First-principles data

| Formula | Functional | Shortest bond between an Ir atom of the adsorbate and an Ir atom of the surface [Å] | Minimum adsorbate–surface C–Ir distance [Å] | Minimum adsorbate–surface O–Ir distance [Å] | r_max(C–C), adsorbate-internal bonds [Å] | Ir-O bond length of the adsorbed species [Å] | r_max(C–O), adsorbate-internal bonds [Å] |
|---|---|---|---|---|---|---|---|
| Ir(CH3C(O)CC(CH3)O)(CO)2 adsorbed on Ir(111) | rev-vdW-DF2 | 2.56 | 1.99 | 2.08 | 1.52 | 1.99 | 1.38 |